r2SCAN+D4 predicts that SiS in Cmc2₁, #36 (temperature: 300) has a lattice contribution to the c-axis thermal conductivity at 300 K from Boltzmann transport theory at the r2SCAN level of 13.37 W/m·K.